First-principles data

compound; space group; case; theory; remark; result; lab value
magnesium indium telluride; R-3m; -; r2SCAN+rVV10; -; "density 6.05 g/cm³; energy above competing phases 84 meV/atom; cohesive energy 2.97 eV/atom; states at Fermi level 0.14 per eV per atom"; MgIn2Te4 (β-Cu2HgI4 type, I-42m): density = 5.39 g/cm³
Fe₄₇CuGe₁₆; I4/mmm; -; DFT (r2SCAN); -; "density 8.11 g/cm³; energy above competing phases 6 meV/atom; cohesive energy 4.52 eV/atom; states at Fermi level 0.36 per eV per atom"; -
Th3P4-type Th₃As₄; -; -; r2SCAN+rVV10; -; "shear modulus 58 GPa; Young's modulus 146 GPa"; -
Ca₂Bi₂O₅; P-1; -; DFT (r2SCAN); -; bulk modulus 48 GPa; -
Hf₁₀Ga₃Sb₃; Fmm2; -; DFT (r2SCAN); -; "density 12.09 g/cm³; energy above competing phases 1 meV/atom; cohesive energy 5.57 eV/atom; states at Fermi level 0.51 per eV per atom"; -
Y₂RhGa₈; P4/mmm; -; DFT (r2SCAN); -; energy of formation -0.59 eV per atom; -
calcium tungsten oxide; P2/c; -; hybrid DFT (HSE06); -; "calculated least direct gap 5.30 eV; density 6.16 g/cm³; energy above competing phases 26 meV/atom"; CaWO4 (I41/a): density = 6.12 g/cm³ (293 K)
SrAu2Zn9; I41/amd; -; DFT (r2SCAN); -; "density 8.86 g/cm³; energy above competing phases 14 meV/atom; cohesive energy 2.10 eV/atom; states at Fermi level 0.31 per eV per atom"; -
Ir2AlGe2; P-3m1; -; r2SCAN with the RPA's correction; -; mean energy of a set of vacancies with the RPA's correction 1.32 eV; -
L12 scandium trialuminide; Pm-3m; -; r2SCAN+rVV10; -; net moment 0.00 μB per atom; -
Kurrol's salt (sodium metaphosphate); P2₁/c; -; G₀W₀@r2SCAN; -; calculated band gap by G0W0 9.16 eV; -
PuPd₈(301) slab; I4/mmm; -; DFT (r2SCAN); on (301), with the saddle 0.70 eV below the gas; barrier to splitting gaseous H2S in r2SCAN 0.00 eV; -
MgNiSi2O6; C2/c; -; r2SCAN+U; -; volume 10.0 Å³ per atom; -
Tm₂PbTe(105) slab; I4₁/amd; -; r2SCAN+rVV10; -; work function 3.90 eV; -
Ba₂₄Cr₇WO₄₈; Cm; -; DFT (r2SCAN); -; bulk modulus 37 GPa; -
calcium metagermanate; P2₁/c; -; DFT (r2SCAN); -; net moment 0.00 μB per atom; -
Mg₇MnSc₁₆O₃₂; P-43m; -; r2SCAN0; -; calculated band gap 6.05 eV; -
D024 HfPt₃(0001) slab; P6₃/mmc; sites: 2; RPA, on RPBE's structures; -; adsorption energy of CO in the RPA -1.23 eV; -
MoTeSe; P-3m1; -; hybrid DFT (HSE06); -; calculated least direct gap 1.62 eV; -
Sn₅S₆; C2/m; -; r2SCAN+rVV10; -; volume 24.3 Å³ per atom; -
Zr₃Rh₄Ga₈(111) slab; Fm-3m; -; DFT (r2SCAN); -; surface energy 1.53 J/m²; -
Ag₂CdSiTe₄(001) slab; I-42m; -; r2SCAN+rVV10; -; surface energy 0.33 J/m²; -
Ca₃Al₂P₄; C2/c; -; DFT (r2SCAN); -; calculated least direct gap 1.56 eV; -
GdTaGe; P4/nmm; -; DFT (r2SCAN); -; calculated band gap 0.00 eV; -
MgMoN2; P63/mmc; (0001) surface; DFT (PBEsol); -; ionization potential 3.47 eV; -
ilmenite-type LN; -; Alᵢ; DFT (r2SCAN); with one Li atom pushed out of its site, with the framework broken; binding energy of one added Al atom 0.67 eV; -
Al₁₇As₁₅S₄₈; Cm; ISPIN = 1; optB86b-vdW; -; volume 21.6 Å³ per atom; -
YHf4N; C2/c; -; DFT (r2SCAN); -; "density 11.09 g/cm³; energy above competing phases 107 meV/atom; cohesive energy 6.38 eV/atom; states at Fermi level 0.83 per eV per atom"; -
TaNb₈; I4/mmm; -; DFT (PBEsol); -; bulk modulus 185 GPa; -
BaPtAs2; Cmcm; -; DFT (r2SCAN); -; volume 26.7 Å³ per atom; -
Ge₇WF₃₂; R3m; -; optB86b-vdW; -; volume 15.9 Å³ per atom; -
La₅Pt₄(31-2) slab; C2/m; -; DFT (r2SCAN); -; work function 3.05 eV; -